alpha-quartz silicon dioxide in No. 154, Hf-on-Si substitution complexed with a P-on-Si substitution, charge 0, spin 1/2, about C1 symmetry, nucleus: O with 1 Si at 1.63 Å, 1 P at 1.73 Å and 1 Hf at 2.82 Å, 1.73 Å from the atom with the most spin by HSE06 hybrid DFT (remark: this charge is never the stable one) -> principal component of A(¹⁷O) with the smallest absolute value -132 MHz, oxygen-17 hyperfine interaction tensor eigenvalue with the middle absolute value -134 MHz, ¹⁷O HFC principal value A<sub>ii</sub> (greatest in magnitude) -216 MHz, A<sub>iso</sub>^core(¹⁷O) 20.5 MHz